Computed values

## CoIn (Pm-3m, no. 221)
DFT-HSE06 results
N(E) within ~0.2 eV of EF: 0.480 states/eV per atom
spin polarization ratio near the Fermi energy: -43.17 %
maximum atom-resolved spin moment: 1.918 μ_B

## IrNi5 (C2/m, no. 12)
r2SCAN-L results
N(E) within ~0.2 eV of EF: 1.400 states/eV per atom
spin polarization ratio near the Fermi energy: -50.91 %
maximum atom-resolved spin moment: 0.733 μ_B

## 6R-TaSe2
DFT (LDA) results
N(E) within ~0.2 eV of EF: 0.583 states/eV per atom

## Cu2Pd5 (C2/m)
optPBE-vdW results
N(E) within ~0.2 eV of EF: 1.209 states/eV per atom

## MnAl (P4/mmm), +3% uniaxial strain along [110]
WC results
N(E) within ~0.2 eV of EF: 0.557 states/eV per atom
average Fermi velocity: 4.473 10⁵ m/s
spin polarization ratio near the Fermi energy: -41.77 %
maximum atom-resolved spin moment: 2.176 μ_B
observed: unstrained MnAl (τ, P4/mmm): ordered moment 1.94 μB (for Mn)

## BaZn2Si (P63/mmc, no. 194)
BEEF-vdW results
N(E) within ~0.2 eV of EF: 0.456 states/eV per atom
relative energy E_rel (reference: R3m structure): 13.95 meV per atom

## AgInSn (F-43m, no. 216)
LAK results
N(E) within ~0.2 eV of EF: 0.412 states/eV per atom
average Fermi velocity: 11.71 10⁵ m/s

## V2Ni7 (C2/m, no. 12), using the Ta2Ni7 cell parameters
DFT-PBEsol results
N(E) within ~0.2 eV of EF: 1.121 states/eV per atom

## MoCr3Al2C2 (P3m1, no. 156)
DFT-HSE06 results
N(E) within ~0.2 eV of EF: 0.324 states/eV per atom
Voigt–Reuss–Hill shear modulus: 156.4 GPa
Young's modulus E in the Hill approximation: 378.9 GPa
c11: 423.2 GPa
c12: 104.3 GPa
c13: 132.6 GPa

## NiAs-type MoN (P63/mmc, no. 194), sheared by +3.6% between the [11-20] and [1-100] axes
DFT-r2SCAN results
N(E) within ~0.2 eV of EF: 0.461 states/eV per atom
average Fermi velocity: 7.036 10⁵ m/s
energy difference ΔE with respect to the unstrained lattice: 7.243 meV per atom
shear stress τ: 6.671 GPa

## A15 Nb3Sn (Pm-3n, no. 223), +2% (001) biaxial strain
LAK results
N(E) within ~0.2 eV of EF: 1.091 states/eV per atom

## Sc6ZrTiO2 (Cm, no. 8)
DFT (LDA) results
N(E) within ~0.2 eV of EF: 1.212 states/eV per atom

## Cs2Lu2Bi2S (I4/mmm, no. 139), +2.4% [100] uniaxial strain, lateral dimensions fixed
BLYP results
N(E) within ~0.2 eV of EF: 0.286 states/eV per atom

## UPt (Cmcm), +2.4% biaxial strain in the (001) plane
DFT-PBEsol results
N(E) within ~0.2 eV of EF: 2.175 states/eV per atom
average Fermi velocity: 1.441 10⁵ m/s
spin polarization ratio near the Fermi energy: 31.86 %
energy difference ΔE with respect to the unstrained lattice: 14.14 meV per atom
⟨σ∥⟩ (tension positive): 4.521 GPa

## NiCd3 (Pm-3m, no. 221)
DFT-PBEsol results
N(E) within ~0.2 eV of EF: 0.422 states/eV per atom
average Fermi velocity: 8.438 10⁵ m/s
Voigt–Reuss–Hill shear modulus: 30.76 GPa
Young's modulus E in the Hill approximation: 83.61 GPa
c11: 120.8 GPa
c12: 87.96 GPa

## Rh2SiAs (Pmc21)
r2SCAN+SOC results
N(E) within ~0.2 eV of EF: 0.165 states/eV per atom